GGA-PBEsol gives Br substituting for Te (site 2 of 3) in a sheet of Bi2Sb2Se3Te3 (1 in 6) a substitutional energy of -0.37 eV.